Simulation summary

At the LDA level, a sheet of Sb3Se4 (space group C2/m) (1 layer) shows a work function Φ of 4.60 eV.
At the HSE06+D3 level, a sheet of Sn2Mo2S5Se3 (space group Cm) (1 layer) (remark: doubtful) shows a valence band maximum below the vacuum level of 5.90 eV.
According to PBEsol, a (100)-oriented film of YNi2Sb2 (about 9 Å thick (on the ordered crystal's own axes), with Fe for the outermost Ni) has a mean nearest-neighbour (NN) spacing of 2.566 angstrom, a thickness d from the bottommost to the topmost atom of 7.433 angstrom and a nearest-neighbour distance from a substitution site to the rest of the slab of 2.486 angstrom.
According to r2SCAN, indium-site gold (AuIn) in delafossite AgInO2 (1 in 7) has a M_tot per cell of 2 μB and a maximum local spin moment of 0.842 μB.